DFT results

Q: What does CHGNet 0.3.0 (machine-learned potential) give for the (100) surface of CdZn2S3 (I-4m2) (7.9 Å film)?
A: The surface energy is 0.31 J/m².

Task: estimate the DFT (PBEsol) result for Sn substituting for Mn in LiMnO2 (P2/c) (1 in 8) (remark: doubtful: the moment doesn't fit the electron count, so bands are partly filled on this k-mesh).
Answer: computed widest gap in the density of states around E_F 0.589 eV and computed occupied-unoccupied gap 0.000 eV

Q: What does DFT (PBEsol) give for a (010) slab of FeCoB2 (Pmc21) (11.7 Å film)?
A: The surface energy is 3.51 J/m².

Q: What does SevenNet-l3i5 (machine-learned potential) give for ordered In0.5Ga0.5Bi (P42/nmc)?
A: The VRH shear modulus G is 3.14 GPa, the polycrystalline Young's modulus (Hill) is 9.07 GPa, the elastic modulus C11 is 34.64 GPa, the elastic modulus C12 is 24.03 GPa, the elastic modulus C13 is 24.80 GPa and the elastic modulus C33 is 33.17 GPa.

Task: estimate the hybrid DFT (HSE06) result for a sheet of BiSbS3 (R3m) (3 layers).
Answer: computed band gap 0.91 eV

Task: estimate the PBE+D3(BJ) result for InAlS3 (R-3).
Answer: computed widest gap in the density of states around E_F 1.535 eV and computed occupied-unoccupied gap 1.535 eV

Q: What does optB88-vdW give for a (110) slab of YIrC2 (Amm2) (8.5 Å film) (remark: doubtful: it includes the strain energy of another functional's geometry)?
A: The surface energy is 1.46 J/m².

Task: estimate the DFT (r2SCAN) result for a tungsten-on-molybdenum substitution (site 2 of 2) in MoAs (P63/mmc) (1 in 16).
Answer: DOS within ~0.4 eV of E_F 0.450 states/eV per atom

Task: estimate the WC result for a neutral vacancy on the zinc sublattice in CdZnGe2O6 (R3) (40-atom cell).
Answer: total spin magnetic moment of the cell 2 Bohr magnetons and maximum local spin moment 0.143 Bohr magnetons

Task: estimate the DFT (PBE) result for a nitrogen-on-carbon substitution in Pb2CGe (R3m) (1 in 7).
Answer: ΔE_sub -1.13 eV

Q: What does DFT (PBEsol) give for a (100) slab of TiNbO4 (I-4m2) (7.8 Å film)?
A: The DOS within ~0.2 eV of E_F is 0.188 states/eV per atom.

Task: estimate the SevenNet-0 (machine-learned potential) result for neutral hydrogen at an interstitial site in Ba4Ti2PtO10 (Cmce) (34-atom cell, from the pure elements).
Answer: defect formation enthalpy ΔH_f -0.21 eV

Q: What does DFT (PBE) give for a neutral Hg-on-Mg antisite in MgHgF4 (Cmmm) (under -0.8% of biaxial strain in the (100) plane ({110} on the underlying tetragonal axes), 24-atom cell, from the pure elements)?
A: The defect formation enthalpy ΔH_f is 6.60 eV.

Q: What does r2SCAN+SOC give for a (010) slab of Ta2Mo2AsP3 (Cm) (6.6 Å film) (remark: doubtful: it includes the strain energy of another functional's geometry)?
A: The surface energy is 2.46 J/m².

Task: estimate the WC result for a (111) slab of bcc Fe (10.6 Å film) (remark: doubtful: it includes the strain energy of another functional's geometry).
Answer: surface energy 3.18 J/m²
In the lab, Fe (δ, Im-3m) shows a mean surface energy of 1.91 J/m² (at melting point, in argon, zero creep).

Task: estimate the PET-OMat-S+D3(BJ) (machine-learned potential) result for Sb2SeSTe (Pm).
Answer: E_form -0.25 eV/atom